DFT results

| compound | system | method | remark | result |
|---|---|---|---|---|
| amorphous SiO2 with 4.1 OH/nm² | reaction O-H* + MoF6 → O-MoF5* + HF at a full inhibitor layer of ethanol (bound by EtOH + OH* → C2H5O* + H2O; 3.4 per nm²), less one molecule per cell,, 1.45 nm² slab cell, gas phase at 10 Pa | transition-state theory on r2SCAN+rVV10 | not checked against measurements; one patch of a glass that a learned potential made; the slab has a lower form; with estimated vibrations | Arrhenius activation energy of the reaction from the adsorbed state (400 °C) 0.43 eV; log10 of the prefactor of the reaction from the adsorbed state in s⁻¹ (400 °C) 10.5; log10 of the rate constant of the reaction from the adsorbed state in s⁻¹ (400 °C) 7.3; log10 of the reverse rate constant in s⁻¹ (400 °C) 12.1; log10 of the reaction probability per collision (400 °C) -6.4 |
| amorphous Si3N4 with 4.3 NH2 and 4.3 NH per nm² | reaction C5HF6O2* + H2 → Hhfac + H* at a full inhibitor layer of hexafluoroacetylacetone (enol) (bound by Hhfac + NH2* → C5HO2F6* + NH3; 1.7 per nm²), 1.16 nm² cell, gas at 10 Pa | transition-state theory on optB88-vdW//r2SCAN+rVV10 | r2SCAN+rVV10 missed its lab check on layers' densities and losses; its edge-sharing tetrahedra may be unusually reactive; one patch of a glass that a learned potential made; the slab has a lower form | Arrhenius activation energy of the reaction from the adsorbed state (250 °C) 2.02 eV; log10 of the rate constant of the reaction from the adsorbed state in s⁻¹ (250 °C) -10.6; log10 of the reverse rate constant in s⁻¹ (250 °C) -0.4; Arrhenius activation energy of desorption of the gaseous product (250 °C) 0.75 eV; log10 of the rate constant of desorption of the gaseous product in s⁻¹ (250 °C) 10.2; log10 of the reaction probability per collision (250 °C) -22.6 |